DFT results

DFT-r2SCAN run on monoclinic CoY4Si2 (P2_1) finished: E_f = -0.6 eV/atom
DFT-r2SCAN run on hexagonal CoMn3Sc2 (P6_3/mmc), no spin finished: E_f = 0.1 eV/atom
r2SCAN+rVV10 run on Se (P-3m1), no spin finished: E_f = 0.2 eV/atom; vs measured: Se (amorphous): formation enthalpy 5 kJ/mol, or 0.052 eV/atom (relative to trigonal Se)
DFT-r2SCAN run on monoclinic InMgSi (P2_1/c) finished: E_f = 0.0 eV/atom
DFT-r2SCAN run on monoclinic WBaF8 (P2_1/c) finished: E_f = -3.3 eV/atom
r2SCAN+rVV10 run on Bi2CrS4 (P21/m) finished: E_f = -0.6 eV/atom
DFT-r2SCAN run on monoclinic Mo2Hf4La (C2/m), no spin finished: E_f = 0.0 eV/atom
DFT-r2SCAN run on NbCr4C3 (R-3m) finished: E_f = -0.1 eV/atom
DFT-HSE06 run on orthorhombic Fe2GeO5 (Pnnm) finished: E_f = -1.7 eV/atom
r2SCAN+rVV10 run on orthorhombic SnCoNiS4 (Imma) finished: E_f = -0.5 eV/atom
DFT-r2SCAN run on Sr6Nb4O15 (P-1) finished: E_f = -3.1 eV/atom
r2SCAN+U run on trigonal CoCaNaF6 (P-31c) finished: E_f = -3.0 eV/atom
r2SCAN+U+rVV10 run on NiIrCl5 (C2/m) finished: E_f = -0.8 eV/atom
DFT-r2SCAN run on cubic Hf3YN3 (I4_132) finished: E_f = -1.6 eV/atom
DFT-r2SCAN run on tetragonal AuCuPd4Ni2 (P4/mmm) finished: E_f = 0.0 eV/atom
DFT-r2SCAN run on monoclinic cobalt(II) telluride (C2/m) finished: E_f = 0.0 eV/atom; vs measured: CoTe (P63/mmc): formation enthalpy -38 kJ/mol (298 K)
r2SCAN+rVV10 run on Cu2CTe3 (C2/m) finished: E_f = 0.0 eV/atom
r2SCAN+rVV10 run on trigonal bismuth (P-3m1) finished: E_f = 0.1 eV/atom
r2SCAN+rVV10 run on tetragonal ZnAg2SiS4 (I-42m) finished: E_f = -0.6 eV/atom
r2SCAN+U+rVV10 run on triclinic VN2O7 (P-1) finished: E_f = -0.9 eV/atom
r2SCAN+rVV10 run on tetragonal Mn2MgTe3 (P4/nmm) finished: E_f = -0.7 eV/atom
DFT-r2SCAN run on Nb3Cr (Pm-3n) finished: E_f = 0.1 eV/atom
DFT-r2SCAN run on monoclinic Sn5Co4 (C2/m) finished: E_f = 0.1 eV/atom
DFT-r2SCAN run on rhombohedral Nb8TaGe (R-3m) finished: E_f = -0.1 eV/atom
DFT-r2SCAN run on Ga2AlB3 (P-3m1) finished: E_f = 0.1 eV/atom
DFT-r2SCAN run on monoclinic magnesium aluminate (P2_1/m) finished: E_f = -3.2 eV/atom; vs measured: MgAl2O4 (spinel, Fd-3m): formation enthalpy -553.1 kcal/mol (298.15 K, equilibrium)
r2SCAN+rVV10 run on orthorhombic RuAuF7 (Pnma) finished: E_f = -1.6 eV/atom
DFT-r2SCAN run on orthorhombic SnCrSrAs2 (Pbcm) finished: E_f = -0.7 eV/atom
r2SCAN+U+rVV10 run on orthorhombic TaTiF7 (Fmmm) finished: E_f = -3.4 eV/atom
DFT-r2SCAN run on hexagonal Sr5C2Te (P-6m2) finished: E_f = -0.4 eV/atom
DFT-r2SCAN run on FeHf2ZrN5 (Cm) finished: E_f = -1.4 eV/atom
r2SCAN+rVV10 run on monoclinic palladium aluminate (P2/m) finished: E_f = -2.5 eV/atom